When an O atom (bonded to 2 In and 1 Zn; 2.97 Å from the defect) at an O vacancy holding two H (charge +2; as one H on metal and a hydroxyl; the missing O was bonded to 2 In, 1 Ga and 1 Zn; nearest metals In at 2.0 Å, Zn at 2.1 Å, Ga at 2.3 Å, In at 2.8 Å and Zn at 3.2 Å) in a-InGaZnO4 is calculated with HSE06 on r2SCAN geometries (remark: such values missed their lab check; a learned potential made the glass), the C_Q (e²qQ/h) of ¹⁷O is 5.82 MHz.